When Sr2TiSnO6 (space group P4/mbm) (on the lattice of Sr2HfSnO6) is calculated with DFT-PBE, the lowest optical phonon at the zone centre (negative if imaginary) is -261.5 cm⁻¹, the mean electronic relative permittivity is 5.381 and the long-wavelength refractive index (mean over directions) is 2.320.

We ran SevenNet-l3i5 (machine-learned potential) on Hf1 N2 V1 Zr2 (space group Amm2) and found that its lowest optical phonon at the zone centre (negative if imaginary) is 27.27 cm⁻¹.

We ran PET-OMat-S (machine-learned potential) on ScGa2Al2N5 (space group C2/m) and found that its lowest optical phonon at the zone centre (negative if imaginary) is 150.6 cm⁻¹.

When Ti1 W1 (space group P21/m) (biaxial ε∥ = +0.5%, (001) plane) is calculated with EAM (force field), the lowest optical phonon at the zone centre (negative if imaginary) is 96.77 cm⁻¹.

When Sn1 Th2 (space group I4/mcm) is calculated with DFT-r2SCAN, the lowest optical phonon at the zone centre (negative if imaginary) is 70.18 cm⁻¹.

When an atomically thin sheet of O3 Sn2 Zn1 is calculated with PET-OMAD-S (machine-learned potential), the lowest optical phonon at the zone centre (negative if imaginary) is 36.00 cm⁻¹.

When N2 Nb1 Zr1 (space group P4/mmm) (biaxial ε∥ = +3.6%, (001) plane) is calculated with DFT-r2SCAN, the lowest optical phonon at the zone centre (negative if imaginary) is 120.8 cm⁻¹.

When ordered Ga0.5Al0.5P0.25Sb0.75 (space group R3m) is calculated with MACE-MPA-0 (machine-learned potential), the lowest optical phonon at the zone centre (negative if imaginary) is 41.70 cm⁻¹.

We ran DFT-PBE on TiSiO4 (titanium orthosilicate) (space group Cmmm) (biaxial ε∥ = +0.5%, (001) plane) and found that its lowest optical phonon at the zone centre (negative if imaginary) is -62.54 cm⁻¹.

We ran DFT-PBEsol on Ca1 Cl1 N1 Sr1 (space group R3m) and found that its lowest optical phonon at the zone centre (negative if imaginary) is 115.9 cm⁻¹.

We ran PBE+D3(BJ) on InGaSeTe (space group R3m) (-2.4% biaxial strain in the (0001) plane) and found that its lowest optical phonon at the zone centre (negative if imaginary) is 41.30 cm⁻¹.

When PtS (space group P42/mmc) is calculated with GFN1-xTB (tight binding) (remark: doubtful: it relaxed to a cell whose proportions differ from the given one's by over 8%), the lowest optical phonon at the zone centre (negative if imaginary) is 76.38 cm⁻¹.

We ran SevenNet-l3i5 (machine-learned potential) on Mg3 Pt3 Sb1 Sn1 (space group Pmm2) (remark: doubtful: it relaxed to a cell whose proportions differ from the given one's by over 8%) and found that its lowest optical phonon at the zone centre (negative if imaginary) is -25.22 cm⁻¹.

We ran PBEsol+D3(BJ) on 2H-tin disulfide (biaxial ε∥ = +3%, (0001) plane) and found that its lowest optical phonon at the zone centre (negative if imaginary) is 198.4 cm⁻¹.

We ran DFT-PBE on PbSnTi2O6 (space group P4/mmm) and found that its lowest optical phonon at the zone centre (negative if imaginary) is -188.2 cm⁻¹.

We ran MACE-MPA-0 (machine-learned potential) on CrTi5ZrN7 (space group I4mm) and found that its lowest optical phonon at the zone centre (negative if imaginary) is 75.85 cm⁻¹.

When 4H-germanium (applied [1-100]–[0001] shear of +3.38%) is calculated with DFT (LDA), the lowest optical phonon at the zone centre (negative if imaginary) is 49.86 cm⁻¹.

We ran DFT-PBEsol on As1 In2 N1 (space group P3m1) (in the In2NP lattice) and found that its lowest optical phonon at the zone centre (negative if imaginary) is 34.93 cm⁻¹.

We ran PET-OMAD-S (machine-learned potential) on Br1 Cs1 Ge1 I5 Rb1 (space group Imm2) and found that its lowest optical phonon at the zone centre (negative if imaginary) is 11.39 cm⁻¹.

We ran PET-OMAD-S (machine-learned potential) on I2 K2 P2 Zn3 (space group Ima2) (remark: doubtful) and found that its lowest optical phonon at the zone centre (negative if imaginary) is 31.43 cm⁻¹.

We ran RPBE on an atomically thin sheet of P (phosphorus) and found that its lowest optical phonon at the zone centre (negative if imaginary) is 148.9 cm⁻¹.

We ran GFN1-xTB (tight binding) on CaF2-type nickel disilicide (under uniaxial strain of +3.6% in the [001] direction) and found that its lowest optical phonon at the zone centre (negative if imaginary) is 145.0 cm⁻¹.

We ran GFN1-xTB (tight binding) on InAlP2 (space group P-4m2) (+1.6% biaxial strain in the (001) plane, other dimensions held) and found that its lowest optical phonon at the zone centre (negative if imaginary) is 75.16 cm⁻¹.

When half-Heusler TiPdSn (space group F-43m) is calculated with DFT-PBEsol, the lowest optical phonon at the zone centre (negative if imaginary) is 193.5 cm⁻¹ and the birefringence (extraordinary less ordinary index) is 0.000.